r2SCAN meta-GGA run on monoclinic HfO2 (space group P21/c), Ba on Hf's site, net spin 0 μB at charge 0 and 1 μB at charge -1 (remark: one charge is never the lowest (negative U); the host also self-traps holes; from an extrapolated curve; such barriers missed their lab check, and real ones can be far lower) finished: Marcus capture barrier (hole capture at charge -1) = 0.40 eV